Within HSE, Si on Ge's site next to a vacancy of Ge in diamond-cubic Ge (Fd-3m) (net spin 0 μB at charge 0 and 1 μB at charge -1, in a metastable form at charge -1) (remark: the spin is unsure; the pair isn't bound at some charges; depends on the cell's size; such barriers missed their lab check, and real ones can be far lower) is found to have a Marcus capture barrier (electron capture at charge 0) of 1.56 eV and a Marcus capture barrier (hole capture at charge -1) of 0.17 eV.

A C atom occupying an O lattice site (C(O)) in m-zirconium dioxide (O site, CN = 3 (Zr), d_avg = 2.09 Å, M = 1 μB (q = +3), 2 μB (q = +2)) was studied in HISS (remark: it has rearranged away from the named sites; one charge is never the lowest (negative U); the spin is unsure; other motions may carry the capture; the carrier changes its orbital on the way; one vibration describes it poorly; the host also self-traps holes; from an extrapolated curve; such barriers missed their lab check, and real ones can be far lower), where its Marcus capture barrier (hole capture at charge +2) equals 0.01 eV.